Computed values

r2SCAN meta-GGA run on Lu6Pb3O2 (I4/mmm), on the lattice of La6Pb3O2 finished: nearest-neighbor distance averaged over all atoms = 2.601 Å, avg. 1NN shell distance (Lu site) = 2.420 Å
sX-LDA run on Ge2Si (I41/amd), +2% biaxial strain in the (110) plane finished: computed minimum direct energy gap = 0.661 eV
DFT-LDA run on Cd3HgSeTe3 (No. 156) finished: volume = 32.1 Å³ per atom
DFT (PBEsol) run on AlAgMg2Te4 (No. 121) finished: softest optical mode frequency at q = 0 (negative if unstable) = 36.87 cm⁻¹, orientationally averaged electronic relative permittivity ε_r,∞ = 7.034, static refractive index n(0) averaged over directions = 2.652, double refraction (n_e − n_o) = -0.053